Simulation summary

According to HSE06, CsMoBr6 in R-3m has a formation energy per atom of -0.97 eV atom⁻¹. According to PBEsol, beta-tin has a density of states N(E) averaged over approximately E$_F$ ± 0.2 eV of 0.467 states/eV per atom and a mean Fermi velocity ⟨v$_F$⟩ of 12.85 10⁵ m/s. According to LAK, ZnRuBa$_2$O$_6$ in Fm-3m (remark: not the ground state) has a net spin moment of 0.20 μ_B/atom. At the r2SCAN level, Ta$_2$PdO$_6$ in P4$_2$/mnm shows a mean atomic volume of 12.0 Å^3/atom. At the r2SCAN+D3(BJ)+SOC level, β-oxygen (O) (biaxially strained by +2% in the (0001) plane, cell otherwise fixed) shows a calculated band-gap energy of 2.54 eV. According to MACE-MPA-0 (machine-learned potential), NbCs$_2$Br$_6$ in C2/m has a mean atomic volume of 38.4 Å^3/atom. According to r2SCAN, a sheet of MgB12 has an average nearest-neighbor distance ⟨d$_{NN}$⟩ of 1.740 Å, a thickness between the outermost atoms of 3.599 Å, a lattice parameter a of 5.082 Å and an average distance from the B site to its 3 nearest neighbors of 1.694 Å. At the TASK level, CuBiSb in I4mm (on the lattice of CuInSb) shows a density of states N(E) averaged over approximately E$_F$ ± 0.2 eV of 0.483 states/eV per atom.